| Compound | Method | Remark | Migration energy of the Ca–vacancy pair on Rh sites along [001] [eV] | Migration energy of the Ca–vacancy pair on Rh sites along [1-30] [eV] | Diffusion barrier of the Ca interstitial or interstitialcy along [001] [eV] | Diffusion barrier of the Ca interstitial or interstitialcy along [1-30] [eV] |
|---|---|---|---|---|---|---|
| Ca diffusion along the Σ5 (310)[001] symmetric tilt grain boundary in fcc Rh | r2SCAN meta-GGA | this method missed its lab check | 2.42 | 2.65 | 2.04 | 2.31 |